* Y2PtAl6Ge4 (R-3m), Zn substituting for Ge (7-fold site), 1 in 16: PET-OMat-S (machine-learned potential) substitution energy 0.70 eV
* full-Heusler AlFeCo2, substitutional tungsten impurity at the aluminum site (W_Al), substituted fraction x = 1/8: MACE-MPA-0 (machine-learned potential) substitution energy 1.97 eV
* Al8Cu3Ag2 (Cmmm), substitutional zinc impurity at the silver site (Zn_Ag), substituted fraction x = 1/4: SCAN+rVV10 (remark: doubtful: it includes the strain energy of another functional's geometry) substitution energy 0.43 eV
* A15 AlNb3 (Pm-3n), substitutional antimony impurity at the aluminum site (Sb_Al), substituted fraction x = 1/8: DFT (PBEsol) substitution energy -0.42 eV
* andalusite (Al2SiO5), substitutional lead impurity at the aluminum site (Pb_Al) (5-fold site), substituted fraction x = 1/8: DFT-LDA (remark: doubtful: it includes the strain energy of another functional's geometry) substitution energy 8.36 eV
* Cu3AsS4 (P-43m), Ta substituting for As, 1 in 4: r2SCAN meta-GGA substitution energy -3.01 eV
* V2TaC2 (R-3m), substitutional zirconium impurity at the vanadium site (Zr_V), substituted fraction x = 1/14: HSE06 hybrid DFT substitution energy -0.06 eV
* In (I4/mmm), Hg substituting for In, 1 in 32: r2SCAN+SOC (remark: doubtful: it includes the strain energy of another functional's geometry) substitution energy 0.00 eV
* Li7TaO6 (R3), Mn substituting for Li (site 1 of 3), 1 in 14: AM05 (remark: doubtful: it includes the strain energy of another functional's geometry) substitution energy 4.27 eV
* ordered CdSnP0.5Sb1.5 (C2), substitutional lead impurity at the tin site (Pb_Sn), substituted fraction x = 1/8: r2SCAN meta-GGA substitution energy 0.41 eV
* LiNbO3-type ZnGeO3 (R3c), Ga substituting for Zn, 1 in 8: HSE06 hybrid DFT substitution energy 0.94 eV
* Bi2PdZr6 (P31m), substitutional lead impurity at the bismuth site (Pb_Bi), substituted fraction x = 1/6: r2SCAN meta-GGA substitution energy 0.33 eV
* 2Ha-TaSe2, substitutional gallium impurity at the tantalum site (Ga_Ta), substituted fraction x = 1/8: rVV10 substitution energy 2.78 eV
* D011 Al3Ni, substitutional iron impurity at the aluminum site (Fe_Al) (3-fold site), substituted fraction x = 1/24: r2SCAN+rVV10 (remark: doubtful: it includes the strain energy of another functional's geometry) substitution energy 0.70 eV
* NiCo2VSi5 (P3m1), substitutional germanium impurity at the silicon site (Ge_Si) (site 1 of 5), substituted fraction x = 1/20: SevenNet-l3i5 (machine-learned potential) substitution energy 0.59 eV
* CdPb3Te4 (Cmmm), substitutional thallium impurity at the lead site (Tl_Pb) (site 2 of 2), substituted fraction x = 1/12: r2SCAN meta-GGA substitution energy 0.49 eV